{"formula": "Zr2CuAs4", "sg": "P-4m2", "xc": "r2SCAN meta-GGA", "mean Bader charge (Zr) [e]": 1.72, "mean Bader charge (Cu) [e]": 0.05, "mean Bader charge (As) [e]": -0.87}
{"formula": "boron monosulfide (BS)", "sg": "R3m", "xc": "r²SCAN+rVV10", "mean Bader charge (B) [e]": 1.12, "mean Bader charge (S) [e]": -1.12}
{"formula": "NbRuTe", "sg": "R-3m", "xc": "r²SCAN+rVV10", "mean Bader charge (Ru) [e]": -0.87, "mean Bader charge (Nb) [e]": 1.26, "mean Bader charge (Te) [e]": -0.39}
{"formula": "LaCu6In6", "sg": "Immm", "xc": "r2SCAN meta-GGA", "mean Bader charge (La) [e]": 1.32, "mean Bader charge (Cu) [e]": -0.25, "mean Bader charge (In) [e]": 0.03}
{"formula": "Tl2SeOF4", "sg": "Cmcm", "xc": "r²SCAN+rVV10", "mean Bader charge (Tl) [e]": 0.89, "mean Bader charge (Se) [e]": 2.21, "mean Bader charge (O) [e]": -1.09, "mean Bader charge (F) [e]": -0.72}
{"formula": "La2Pt4Al3Ge", "sg": "P-4m2", "xc": "r2SCAN meta-GGA", "mean Bader charge (La) [e]": 1.64, "mean Bader charge (Pt) [e]": -2.23, "mean Bader charge (Al) [e]": 1.83, "mean Bader charge (Ge) [e]": 0.13}
{"formula": "AgIrVO6", "sg": "P-31c", "xc": "r2SCAN meta-GGA", "mean Bader charge (Ag) [e]": 1.04, "mean Bader charge (Ir) [e]": 2.19, "mean Bader charge (V) [e]": 2.31, "mean Bader charge (O) [e]": -0.92}
{"formula": "Ca3Ir2Ge3", "sg": "Cmcm", "xc": "r2SCAN meta-GGA", "mean Bader charge (Ca) [e]": 1.38, "mean Bader charge (Ir) [e]": -1.43, "mean Bader charge (Ge) [e]": -0.43}